Computed values

phosphorus replacing silicon at site 1 (surrounded by 2 Ge and 2 Si) in atomic layer 2 of sample 15 of an amorphous Ti0.50(Si,Ge)0.50 contact on Si0.5Ge0.5 | HSE06 (VASP, unrelaxed) | energy change on segregation from the bulk: -0.95 eV | electron injection barrier shift: -0.690 eV